Computed values

Formula, Symmetry, Functional, Volumetric mass density [g/cm3], Decomposition energy (negative if stable) [meV atom⁻¹], Cohesive energy [eV atom⁻¹], DOS at EF [per eV per atom], lab value
TiTe2, P-3c1, r2SCAN+rVV10, 5.79, 23, 4.12, 0.44, "TiTe2 (CdI2 type, P-3m1): density 6.26 g/cm³ (X-ray diffraction); TiTe2 (P-3m1): cohesive energy 3.84 eV per atom (heats of formation)"